Simulation summary

We ran DFT-r2SCAN on YHf₂Fe₉ (R-3m, no. 166) and found that its theoretical band-gap energy is 0.00 eV.

When K3Ho2YSe6 (C2/m) is calculated with DFT-HSE06 (remark: 4f levels left out), the theoretical band-gap energy is 2.74 eV.

We ran r2SCAN+rVV10 on Y4SiSbSe2 (P2/m) and found that its theoretical band-gap energy is 0.00 eV.

We ran DFT-HSE06 on RbPbTbBr₆ (P-31c, no. 163) (remark: 4f levels left out) and found that its theoretical band-gap energy is 5.03 eV.